{"compound": "Zr-Ta-Ru-Ga compound Zr5TaRu8Ga2", "space_group": "P2/m, monoclinic", "system": "+0.8% biaxial strain in the (100) plane", "method": "r²SCAN", "density of states within about 0.4 eV of the Fermi level [states/eV per atom]": 0.285, "energy relative to the unstrained cell [meV/atom]": 2.121, "mean in-plane stress, positive in tension [GPa]": 2.586}
{"compound": "Nb-Co-Cu compound Nb2CoCu", "space_group": "I4/mmm, tetragonal", "system": "-1.5% uniaxial strain along [110]", "method": "HSE", "density of states within about 0.2 eV of the Fermi level [states/eV per atom]": 0.690, "energy relative to the unstrained cell [meV/atom]": 2.874, "uniaxial stress, positive in tension [GPa]": -4.288}
{"compound": "La-Ir-Co-Ni compound La18Ir3CoNi2", "space_group": "P-1, triclinic", "system": "at 6 GPa", "method": "HSE", "density of states within about 0.4 eV of the Fermi level [states/eV per atom]": 0.806}
{"compound": "Hf-Pd-Ag compound HfPdAg", "space_group": "I4mm, tetragonal", "method": "HSE12s", "density of states within about 0.2 eV of the Fermi level [states/eV per atom]": 0.278, "mean Fermi velocity [10⁵ m/s]": 6.872}
{"compound": "rock-salt NbC", "space_group": "Fm-3m", "system": "+3.38% shear strain between [110] and [001]", "method": "MS2", "remark": "doubtful: the differences between the cells may be largely numerical noise or rounding", "density of states within about 0.2 eV of the Fermi level [states/eV per atom]": 0.352, "mean Fermi velocity [10⁵ m/s]": 8.275}
{"compound": "NiS2 (nickel sulfide)", "space_group": "P63mc, hexagonal", "system": "-1.2% uniaxial strain along [11-20]", "experiment": "unstrained NiS2 (vaesite, Pa-3): density 4.47 g/cm³ (from X-ray cell)", "method": "r²SCAN+D3(BJ)", "lattice constant a [Å]": 3.322, "lattice constant c [Å]": 10.15, "density [g/cm³]": 4.236, "mean distance to the nearest neighbour [Å]": 2.239, "shortest distance from S to its first shell of neighbours [Å]": 2.238, "longest distance from S to its first shell of neighbours [Å]": 2.249}
{"compound": "C20H18F2N2O4", "space_group": "P-1, triclinic", "system": "at 1 GPa", "method": "HISS", "computed smallest direct gap [eV]": 2.493}
{"compound": "bcc Ag", "system": "at 2 GPa", "method": "GGA-PBEsol", "density of states within about 0.2 eV of the Fermi level [states/eV per atom]": 0.275, "mean Fermi velocity [10⁵ m/s]": 13.85, "elastic constant C11 [GPa]": 119.8, "elastic constant C12 [GPa]": 130.7, "elastic constant C44 [GPa]": 76.31}